At the r²SCAN+rVV10 level, polar orthorhombic (Pca21) HfO2 with Sc on 3.12% of the cation sites and F on 1.56% of the anion sites (no applied stress, one SQS realization with cell contents Hf31ScO63F) shows an effective CN of F of 2.9 and an average bond length lav of F of 2.204 Å.
According to r²SCAN+rVV10 on rescaled rev-vdW-DF2 geometries, the Si-terminated tetragonal WSi2(112) surface with one Si atom at 0.5 Å depth replaced by Br (off-site relaxation of Br) (remark: the same calculation in rev-vdW-DF2 missed its lab check on pure metals) has a formation energy of substitutional Br on the Si site relative to HBr(g) − 1/2 H2(g) and Si(s) of -0.61 eV and an energy of the impurity at this site relative to the same kind of site 4.4 Å deep (negative means more stable here) of -5.05 eV.